Calculated properties

compound  symmetry  system  method  remark  result
gamma-Cu3Sn  Fm-3m  -  PBEsol  -  electronic DOS in a window of about ±0.2 eV centered on the Fermi energy 0.207 states/eV per atom; average electron speed at the Fermi level 12.66 10⁵ m/s
NbS5Ta  Amm2  -  PET-OMat-S (machine-learned potential)  without LO-TO splitting  highest optical phonon frequency at Γ 390 1/cm
AlInO3  R3c  +1% biaxial strain in the (10-10) plane, other dimensions held  LDA  -  ΔE vs. the undeformed cell 2.614 meV/atom; mean in-plane normal stress in the tension-positive convention 4.095 GPa
S7SeSn4  R3m  -2.4% biaxial strain in the (10-10) plane, other dimensions held  HSE06@PBE  -  computed minimum direct band gap 1.445 eV
NbO8Ti3  C222  -  SevenNet-l3i5 (machine-learned potential)  without LO-TO splitting  highest optical phonon frequency at Γ 659 1/cm
Al3AsGa2P4  R3m  -  PBE  -  hole effective mass m_h* harmonically averaged over directions 0.287 m₀
CuNb  P-6m2  -  PBEsol  -  average volume per atom 14.8 A^3/atom
Hf2Zr3N5  I4/mmm  -  PBEsol  -  average volume per atom 11.6 A^3/atom
NaPSeTe  R3m  -  PBEsol  -  ε(0) 102.3
Ga2Ru  P4/mmm  -  PBEsol  without LO-TO splitting  highest optical phonon frequency at Γ 283 1/cm
CuNiV  Imm2  -  LDA  -  electronic density of states at the Fermi level N(E_F) 0.670 states/eV per atom; average electron speed at the Fermi level 3.640 10⁵ m/s
CuAl2-type CrSb2  -  no spin  PBEsol  -  electronic DOS in a window of about ±0.4 eV centered on the Fermi energy 1.084 states/eV per atom; E − E(FM start) 143.3 meV per Cr atom
stannite-type Cu2GeTe4Zn  -  +2% biaxial strain in the (100) plane  PBE+D3(BJ)  -  ΔE vs. the undeformed cell 4.124 meV/atom; mean in-plane normal stress in the tension-positive convention 1.232 GPa
HfMoP2  Imm2  -2.4% uniaxial strain along [001]  PBE  -  unit-cell parameter a 3.280 Å; b lattice parameter 3.448 Å; cell parameter along the c axis 11.30 Å; volumetric mass density 8.742 g/cc; average nearest-neighbor distance 2.502 Å; min. Hf–1NN distance 2.580 Å
PPb5  R32  -  SCAN  doubtful: it includes the strain energy of another functional's geometry  E_form 0.21 eV/atom
N2NbTa  Pmmn  at 2.5 GPa  PBE  -  distance from Nb to its farthest first-shell neighbor 2.243 Å; dilatation ΔV/V -0.789 %